Computed values

## W3Si(0 0 1) surface (P4/nmm)
the study of adsorption in HSE06 (starting from r²SCAN's structures) results
HSE06 ΔE_ads(H): -0.52 eV